DFT results

## NaBiO₂ [C2/c]
r2SCAN+rVV10 results
formation energy per atom: -1.5 eV/atom

## Cd₂TeS [P3m1]
r2SCAN+rVV10 results
volumetric mass density: 5.39 g cm⁻³
ΔE vs. competing phases: 52 meV per atom
cohesive energy (E_coh): 2.66 eV/atom

## Bi15Sc16WO48 [R3]
r²SCAN results
volumetric mass density: 7.35 g cm⁻³
ΔE vs. competing phases: 90 meV per atom
cohesive energy (E_coh): 5.56 eV/atom

## Lu₂Ni₂Al [Immm], (011) face, ISPIN = 1
LDA results
surface energy σ: 1.7 J m-2

## Ca₂Bi₂Se₅ [Pnma]
HSE results
calculated minimum direct band gap: 1.40 eV

## B2 NiGa, (111) face, ISPIN = 1
r²SCAN results
WF: 4.6 eV

## Ti2Sn3O10 [Cmm2], neutral O vacancy, O-rich
r²SCAN results
ΔEf: 4.2 eV

## wurtzite InSb
r²SCAN results
formation energy per atom: -0.2 eV/atom
experiment: InSb (F-43m): formation enthalpy = -7.44 kcal/mol (298 K)

## In₄HfSe₈ [R3m]
r2SCAN+rVV10 results
net spin moment: 0.0 Bohr magnetons per atom

## KCdSb [P4/nmm]
HSE06 with spin-orbit coupling results
calculated band gap: 0.2 eV

## Bi₃AsSe₃ [P2₁/m]
r²SCAN results
cell volume per atom: 31 A^3/atom

## Nb₃Se₄ [P6₃/m]
r2SCAN+rVV10 results
calculated band gap: 0.0 eV
experiment: band gap = 0 eV (Nb3Te4 type, a metal, no gap)

## Zr₂BN [I4₁/amd]
r²SCAN results
calculated band gap: 0.0 eV

## GeAs4Te8 [F-43m]
r2SCAN+rVV10 results
formation energy per atom: 0.0 eV/atom

## LaNiI [P6₃/mmc]
r2SCAN+rVV10 results
remark: the magnetic order is undecided
maximum local magnetic moment: 0.05 μ_B
volume magnetization μ0M: 0.02 T
abs(P(EF)): 10 %
energy of the lowest non-ferromagnetic order relative to the ferromagnetic state: 1 meV per magnetic atom

## MoZn₃ [Pm3̄m], (111) face
RPBE results
DFT (RPBE) adsorption energy for H*: -0.52 eV
OH adsorption energy (RPBE): -0.46 eV
RPBE-calculated ΔE_ads(H) − ΔE_ads(OH): -0.06 eV